Calculated properties

an O5 Pb2 S1(110) slab (C2/m) (top layer Pb, then O) was studied in r²SCAN, where its surface energy equals 0.3 J/m2.
Within r²SCAN, a D023 MnPd3(101) slab (top layer half a layer of Pd, then Mn, Pd and Pd) is found to have a surface energy of 1.8 J/m2.
Within r²SCAN, an O6 Sc2 W1(110) slab (P4_2/mnm) (top layer O, then 2 O) is found to have a surface energy of 1.0 J/m2.
Within r²SCAN, an Ag2 Ca1(101) slab (Imma) (top layer Ca, then 2 Ag) is found to have a surface energy of 1.0 J/m2.